First-principles data

Calculations on atomic O adsorbed on Ru(0001) precovered with 10.1 O per nm² (1.59 nm² cell) with rev-vdW-DF2 (remark: this method missed its lab check on clean surfaces) yield an E_form using H2O gas and H2 gas as references of 0.16 eV.